First-principles data

Crystal & Symmetry & System & Method & Remark & Result \\
\hline
theta-Al2O3 & C2/m & complex formed by a vacancy on the aluminum sublattice and hydrogen in an interstitial position (V_{Al}–H_{i}), charge state -2, Cs symmetry & RPBE at r2SCAN's lattice & - & length of the H–O bond at the defect center in a supercell of 100 lattice sites with single-k-point sampling 0.969 Å; r(H···O) (defect H to nearest acceptor it faces, 100-site cell, 1×1×1 k-mesh) 2.164 Å \\
rutile TiO2 & P42/mnm & Ga on Ti's site next to interstitial H, charge 0, C1 symmetry & RPBE at r2SCAN's lattice & the perfect host has unstable modes in r2SCAN & H-O bond distance at the defect site 0.982 Å; d(H···O) from the defect H to the closest acceptor it faces 2.088 Å \\
ordered Hf0.5Zr0.5O2 & Pc & complex formed by a titanium dopant on a hafnium site and hydrogen in an interstitial position (Ti_{Hf}–H_{i}), polar orthorhombic polymorph, Hf/Zr ordered in alternate (001) layers, net charge 0, local symmetry C1 & r2SCAN & - & H-O bond distance at the defect site 0.971 Å; d(H···O) from the defect H to the closest acceptor it faces 2.094 Å; net spin magnetic moment 1 μB \\
HfO2 & Pca21 & Ti on Hf's site next to interstitial H, charge +1, C1 symmetry & HSE06 at r2SCAN's lattice & - & H-O bond distance at the defect site 0.973 Å; d(H···O) from the defect H to the closest acceptor it faces 1.813 Å \\